BiAlSe3 in R3c
functional: PBE+D3(BJ)
hole mass (harmonic mean over directions): 0.437 m_e

Bi2FeGaO6 in R3
functional: MACE-MPA-0 (machine-learned potential)
remark: without LO-TO splitting
highest zone-center phonon frequency: 598 cm⁻¹

NiAl7 in P-6m2, biaxially strained by +2.25% in the (0001) plane, cell otherwise fixed
functional: PBEsol
density of states within about 0.2 eV of the Fermi level: 0.396 states/eV per atom
energy relative to the unstrained cell: 9.170 meV/atom
mean in-plane stress, positive in tension: 4.096 GPa

HfCo2PdSi4 in Pm
functional: PBEsol
density of states within about 0.2 eV of the Fermi level: 0.448 states/eV per atom

Re2S3Se in P3m1
functional: revTPSS
density of states within about 0.2 eV of the Fermi level: 0.748 states/eV per atom

OsSi (osmium monosilicide) in Pm-3m
functional: PBE
mean Fermi velocity: 8.692 10⁵ m/s

SbFeSe3 in R3
functional: PBEsol
volume: 22 Å³ per atom

ilmenite CdSnO3 in R-3
functional: GLLB-SC
mean electron effective mass: 0.25 electron masses

BN (boron nitride), sheet, under an in-plane biaxial strain of +0.75%
functional: MS2
energy relative to the unstrained cell: 3.130 meV/atom
mean in-plane stress, positive in tension: 2.692 N/m

Pd2HgAg in C2/m
functional: PBE
lowest optical phonon at the zone centre (negative if imaginary): 80.49 cm⁻¹

Mn6SnGe in P4/mmm
functional: PBE
remark: not the ground state
formation energy: 0.1 eV per atom

SnSSe, sheet
functional: PBEsol
lattice constant a: 3.728 Å
lattice constant b: 6.445 Å
mean distance to the nearest neighbour: 2.621 Å
height between the outermost atoms: 3.240 Å